DFT (r2SCAN) predicts that ZrTiGe2O8 (space group Immm) (remark: doubtful: the cell and its end members may not have kept one structure) has an energy of mixing from TiGeO4 and ZrGeO4 in the Cmmm structure of 7.320 meV/atom.